Calculated properties

Crystal & System & Functional & Remark & ΔE$_B$(Al 2p3/2) relative to the substrate line [eV] & Al 2p3/2 BE shift from the substrate line (initial-state part only) [eV] & Final-state term of ΔE$_B$(Al 2p3/2) relative to the substrate peak [eV] \\
\hline
amorphous Al$_2$O$_3$ with 7.2 OH groups/nm² & surface Al atom (bonded to 4 O, and to C of the adsorbate; 1.5 Å below the adsorbate-free surface's top heavy atom) beside reacted ZnEt2 (split into C2H5Zn (on O) and C2H5 (on Al)), adsorbate coverage of 0.45 per nm² & r²SCAN ΔSCF on r²SCAN+rVV10 geometries & its lab check passed, but had no case like this; one small patch, and a learned potential made the glass; the surface is metastable, as it has a lower form; other products may be lower & -0.31 & -0.33 & 0.02 \\